the nitrogen-on-oxygen substitutional defect in InGaZnO4 (amorphous, low density, 4.75 g/cm³) (parent site O, CN = 3: Ga (1.81 Å), In (2.05 Å), In (2.21 Å)) was studied in r²SCAN (remark: a learned potential made the glass; not checked against measurements, and a related check on crystals missed; a single hole may be bound too weakly; one site in one model; may include the glass's own relaxation), where its effective correlation energy U equals 0.75 eV.